Computed values

| Compound | Space group | Case | Theory | Result |
|---|---|---|---|---|
| HfZrTi4Mo2C6 | Pm | - | r²SCAN | density of states within about 0.4 eV of the Fermi level 0.464 states/eV per atom; spin polarisation near the Fermi level -3.82 %; largest spin moment on one atom 0.495 μB |
| In8Se3 | R-3m | on the lattice of Bi8Se3 | DFT-LDA | density of states within about 0.4 eV of the Fermi level 0.455 states/eV per atom |
| Y$_6$Au$_4$AlGa | Pmmm | - | HSE | density of states within about 0.4 eV of the Fermi level 0.424 states/eV per atom |
| ZrRuSi | Pnma | - | GGA-PBEsol | density of states within about 0.4 eV of the Fermi level 0.543 states/eV per atom; energy relative to the P-62m structure 25.42 meV/atom |